crystal, space group, system, method, remark, result, lab value
Pb2Hg5SeTe6, #160, -, MACE-MPA-0 (machine-learned potential), -, frequency of the lowest Γ-point optical mode (negative values denote imaginary frequencies) -50.96 cm⁻¹, -
Sc2TiC2, #12, on the lattice of Sc2MnC2, GGA-PBEsol, -, mean density of states in a window of roughly ±0.2 eV centred on EF 0.691 states/eV per atom, -
Ba2ErNbO6, Fm-3m, -, GGA-PBEsol, -, lattice parameter a 8.385 Å; density 7.108 g/cm3; ⟨dNN⟩ 2.205 Å, a = 8.419 Å (cubic double perovskite)
chromium disulfide (CrS2), #42, -, LDA, -, average volume per atom 15.2 Å³ per atom, -
CsKSe, #129, -, r²SCAN, -, electron effective mass 0.29 m_e, -
Ni2Al3, #164, on the lattice of Rh2Al3, GGA-PBEsol, -, C33 181.4 GPa; C44 70.25 GPa; Poisson's ratio (Voigt–Reuss–Hill average) 0.173; polycrystalline longitudinal sound velocity 6.303 km/s; transverse elastic wave velocity in the polycrystal 3.965 km/s; ΘD (elastic) 524.8 K, -
Sr3Sc2HfO9, #164, -, r²SCAN, -, density 5.371 g/cm3; ⟨dNN⟩ 2.214 Å; lattice parameter a 5.813 Å; c lattice constant 7.134 Å; average of the 6 shortest interatomic distances from the Hf site 2.042 Å, -
IrNi2AgO6, #146, -, SevenNet-0 (machine-learned potential), -, isotropic shear modulus μ (Hill approximation) 30.09 GPa; E_Hill 82.38 GPa; C11 151.2 GPa; C12 89.39 GPa; C13 77.61 GPa; C33 150.8 GPa, -
Hf2S3Se, -, two-dimensional structure, HSEsol, -, E_vac − E_CBM 5.01 eV, -
VPbO2, #166, -, r²SCAN, -, average volume per atom 14.5 Å³ per atom, -
Sc2LiAgS4, #46, on the lattice of Sc2LiAgSe4, r2SCANh, -, calculated Eg^dir 2.015 eV, -
naldrettite (Pd2Sb), -, -, HSEsol, -, mean density of states in a window of roughly ±0.4 eV centred on EF 0.200 states/eV per atom, -
SrCo2Ga2, #70, -, r²SCAN, -, enthalpy of formation -0.14 eV/atom, -
Al3BNAs3, Cm, on the lattice of Ga3BNAs3, r²SCAN, -, ⟨dNN⟩ 2.044 Å, -
CuGaOSe, #156, at 2.5 GPa, GGA-PBEsol, -, average volume per atom 16.2 Å³ per atom, -
Nb2MoAl, P42/mmc, -, r²SCAN, -, average volume per atom 16.8 Å³ per atom, -
TiCoNi2, P4/mmm, +1% biaxial strain in the (001) plane, PBEsol+DMFT, -, long-time d-shell moment in the paramagnet (maximum over sites) 0.328 μB; maximum short-time (τ = 0) d-shell moment 1.615 μB; mass enhancement m*/m 1.561, -
YNiAu4, F-43m, -, LDA, -, enthalpy of formation -0.24 eV/atom, -
Sn2SSe, #115, -, GGA-PBEsol, -, average volume per atom 27.4 Å³ per atom, -
L12 PtNi3, -, "+3% uniaxial strain along [110], other dimensions held", r²SCAN, -, mean density of states in a window of roughly ±0.2 eV centred on EF 1.167 states/eV per atom; mean Fermi speed 2.972 10⁵ m/s; spin polarization around the Fermi energy -73.13 %; largest local spin magnetic moment μ_spin 0.876 μB; ΔE vs. the undeformed cell 9.338 meV/atom; uniaxial stress (tension positive) 8.965 GPa, -
Cd5ZnSSe5, #156, -, PBE0, -, calculated Eg^dir 2.217 eV; median optical transition energy E_med 6.760 eV, -
Rb2MgMnF6, #123, "+1.5% biaxial strain in the (001) plane, other dimensions held", r²SCAN, not the ground state, magnetic moment 0.50 Bohr magnetons per atom, -
CoPt3Ni3, #44, -, EAM (force field), without LO-TO splitting, highest phonon wavenumber at q = 0 (without LO–TO splitting) 268 cm⁻¹, -
Ba2ScBiSn2O9, Cmmm, -, LDA, doubtful: it includes the strain energy of another functional's geometry, enthalpy of formation -2.53 eV/atom, -
Pb2CdSn3S6, #12, -2% uniaxial strain along [100], GAM, -, calculated Eg^dir 0.624 eV, -
Pt4Al5Ge, #65, -, PET-OMAD-S (machine-learned potential), -, enthalpy of formation -0.68 eV/atom, -
NaHSe, C2/m, -, N12, -, electron effective mass 0.35 m_e, -
C6H2I4, #14, -, LDA, doubtful, electron effective mass 1.06 m_e, -
Mn2GeSn, P4/mmm, -, PBEsol+SOC, not the ground state, calculated VBM–CBM gap 0.00 eV, -
Ge8Bi2AsP3, #6, -, r2SCAN+rVV10, -, average volume per atom 20.5 Å³ per atom, -
YMnPdGe2, I-4m2, -, GGA-PBEsol, -, density 7.532 g/cm3; ⟨dNN⟩ 2.593 Å; lattice parameter a 4.089 Å; c lattice constant 10.43 Å; average of the 4 shortest interatomic distances from the Pd site 2.470 Å, -
ZnCdSi2As4, #82, -, MACE-MPA-0 (machine-learned potential), -, enthalpy of formation -0.16 eV/atom, -